Calculations on YFe2Si2 (I4/mmm) (+1% biaxial strain in the (001) plane) with PW91 yield a density of states within about 0.2 eV of the Fermi level of 0.852 states/eV per atom. With DFT-PBE, we obtain for Re3Fe3Pt2 (Amm2) a density of states within about 0.2 eV of the Fermi level of 0.801 states/eV per atom, a spin polarisation near the Fermi level of 45.23 % and a largest spin moment on one atom of 1.742 μB. With DFT-r2SCAN, we obtain for TaNbCN (P4/mmm) (-1.2% biaxial strain in the (100) plane) a density of states within about 0.2 eV of the Fermi level of 0.387 states/eV per atom, a mean Fermi velocity of 8.803 10⁵ m/s, an energy relative to the unstrained cell of 6.290 meV/atom and a mean in-plane stress, positive in tension of -7.564 GPa. Calculations on α-scandium with DFT-r2SCAN yield a density of states within about 0.2 eV of the Fermi level of 1.931 states/eV per atom and a mean Fermi velocity of 2.367 10⁵ m/s. Calculations on IrAgCu2 (P2/m) (on the lattice of NiAgCu2) with DFT-PBE yield a density of states within about 0.2 eV of the Fermi level of 0.647 states/eV per atom and a mean Fermi velocity of 4.542 10⁵ m/s. With DFT-PBE, we obtain for Ti5Nb (Pmmm) (+1.2% biaxial strain in the (010) plane) a density of states within about 0.2 eV of the Fermi level of 1.798 states/eV per atom and a mean in-plane stress, positive in tension of 0.745 GPa. With DFT (LDA), we obtain for a two-dimensional crystal of WReS4 (-1% uniaxial strain along a shortest lattice vector) a density of states within about 0.2 eV of the Fermi level of 0.433 states/eV per atom, an energy relative to the unstrained cell of 1.107 meV/atom and a uniaxial stress, positive in tension of -1.176 N/m. Calculations on RbGaCuN2 (P-4m2) with DFT-PBE yield a density of states within about 0.2 eV of the Fermi level of 0.786 states/eV per atom. Calculations on NbSSe (P-3m1) with GFN1-xTB (tight binding) (remark: doubtful: it relaxed to a cell whose proportions differ from the given one's by over 8%) yield a density of states within about 0.2 eV of the Fermi level of 1.443 states/eV per atom. With r²SCAN+D3(BJ), we obtain for copper(II) sulfide (CuS) (Fm-3m) a density of states within about 0.2 eV of the Fermi level of 0.503 states/eV per atom, a mean Fermi velocity of 7.847 10⁵ m/s and an energy relative to the P63/mmc structure of 88.11 meV/atom. With DFT-PBEsol, we obtain for Fe3NiB2 (Fmm2) a density of states within about 0.2 eV of the Fermi level of 0.747 states/eV per atom, a spin polarisation near the Fermi level of -17.66 % and a largest spin moment on one atom of 1.968 μB. With DFT (LDA), we obtain for MgCu2-type CaAl2 a density of states within about 0.2 eV of the Fermi level of 0.462 states/eV per atom. Calculations on PdPtNi (P3m1) (on the lattice of CoPtNi) with DFT-PBEsol yield a density of states within about 0.2 eV of the Fermi level of 1.518 states/eV per atom, a mean Fermi velocity of 3.223 10⁵ m/s, a spin polarisation near the Fermi level of -44.06 %, a largest spin moment on one atom of 0.746 μB, a Drude plasma energy (mean over directions) of 7.420 eV and a Drude plasma energy (in the basal plane) of 7.632 eV. Calculations on Hf2CO2 (I4/mmm) with r²SCAN+D3(BJ) (remark: doubtful) yield a density of states within about 0.2 eV of the Fermi level of 0.043 states/eV per atom. Calculations on SbBP2 (R3m) with DFT-PBE yield a density of states within about 0.2 eV of the Fermi level of 0.300 states/eV per atom and a mean Fermi velocity of 5.452 10⁵ m/s. Calculations on cubic perovskite cadmium zirconate (on the lattice of CaZrO3) with DFT-PBEsol yield a density of states within about 0.2 eV of the Fermi level of 0.238 states/eV per atom. Calculations on SnGe5Si2 (R3m) with DFT-PBE (remark: doubtful) yield a density of states within about 0.2 eV of the Fermi level of 0.027 states/eV per atom. With DFT-PBEsol, we obtain for AgAl (P-6m2) (+0.8% biaxial strain in the (0001) plane) a density of states within about 0.2 eV of the Fermi level of 0.247 states/eV per atom, a mean Fermi velocity of 9.624 10⁵ m/s, an energy relative to the unstrained cell of 1.230 meV/atom and a mean in-plane stress, positive in tension of 1.522 GPa. With DFT (LDA), we obtain for Sb4S3Te3 (Immm) (at 2 GPa) a density of states within about 0.2 eV of the Fermi level of 0.576 states/eV per atom. With SCAN, we obtain for RuNbO4 (Cmmm) a density of states within about 0.2 eV of the Fermi level of 0.344 states/eV per atom, a spin polarisation near the Fermi level of -66.94 % and a largest spin moment on one atom of 0.959 μB. With DFT-PBE, we obtain for InBAs2 (P-4m2) (+4.5% biaxial strain in the (001) plane, other dimensions held) a density of states within about 0.2 eV of the Fermi level of 0.062 states/eV per atom, an energy relative to the unstrained cell of 37.75 meV/atom and a mean in-plane stress, positive in tension of 5.869 GPa. Calculations on Y2V2O3S3 (P-4m2) with DFT-PBEsol yield a density of states within about 0.2 eV of the Fermi level of 0.431 states/eV per atom and a spin polarisation near the Fermi level of 67.96 %. With revPBE, we obtain for NbMoN2 (P-3m1) (+1.5% biaxial strain in the (0001) plane) a density of states within about 0.2 eV of the Fermi level of 0.457 states/eV per atom. With DFT-PBE, we obtain for CsCu4As3 (P4/mmm) a density of states within about 0.2 eV of the Fermi level of 0.512 states/eV per atom. With DFT (LDA), we obtain for Ni3AgCuIn (P-6m2) (at 10 GPa) a density of states within about 0.2 eV of the Fermi level of 0.612 states/eV per atom. Calculations on Ti2MoIrSi4 (Pm) (-4.5% biaxial strain in the (001) plane) with DFT-PBE (remark: doubtful: the average over energy may be far from the value at the Fermi level itself, and can even change the other way) yield a density of states within about 0.2 eV of the Fermi level of 0.487 states/eV per atom. Calculations on La2Ag4TlCd (P4/mmm) with optB88-vdW yield a density of states within about 0.2 eV of the Fermi level of 0.716 states/eV per atom. Calculations on HfRuNiSi2 (I-4m2) with rSCAN yield a density of states within about 0.2 eV of the Fermi level of 0.420 states/eV per atom. Calculations on Ti3MoCN3 (Amm2) (-3% biaxial strain in the (001) plane, other dimensions held) with DFT (LDA) yield a density of states within about 0.2 eV of the Fermi level of 0.314 states/eV per atom. Calculations on Pt6GeSi2 (P-6) (+3% biaxial strain in the (0001) plane) with rev-vdW-DF2 yield a density of states within about 0.2 eV of the Fermi level of 0.203 states/eV per atom, an energy relative to the unstrained cell of 12.45 meV/atom and a mean in-plane stress, positive in tension of 4.238 GPa. With DFT-PBEsol, we obtain for a two-dimensional crystal of MoReSe4 a density of states within about 0.2 eV of the Fermi level of 0.423 states/eV per atom. Calculations on CdSnSbBi (R3m) with DFT-PBE yield a density of states within about 0.2 eV of the Fermi level of 0.527 states/eV per atom.